Calculated properties

Calculations on Sn2Si2CGe3 (Pmm2) with r2SCAN yield a B0 of 80 GPa. With PET-OMat-S (machine-learned potential), we obtain for Zr2GaBi3 (P-4m2) a B0 of 73 GPa.